We ran r²SCAN on Ti8Ni3Pd (P4/mmm) and found that its interband imaginary permittivity ε″ at 0.5 eV is 54, its interband imaginary permittivity ε″ at 0.75 eV is 46, its interband imaginary permittivity ε″ at 1 eV is 38, its interband imaginary permittivity ε″ at 1.25 eV is 40, its interband imaginary permittivity ε″ at 1.5 eV is 37 and its interband imaginary permittivity ε″ at 2 eV is 24. When Hf₃GeO₈ (I-42m) is calculated with r²SCAN, the compression modulus is 229 GPa. We ran r²SCAN+U on SnV₆O₁₂ (R-3) and found that its oxygen 2p occupation number per atom is 5.0 and its band center ε_2p − E_F of occupied O states is -4.58 eV. When BaPd6In4 (P-6m2) is calculated with r²SCAN, the shear modulus μ is 21.1 GPa, the Young's modulus is 59.3 GPa, the negative ratio of transverse to axial strain is 0.40, the density is 9.28 g/cc, the incompressibility K is 101 GPa and the universal anisotropy index (5G_V/G_R + K_V/K_R − 6) is 0.19.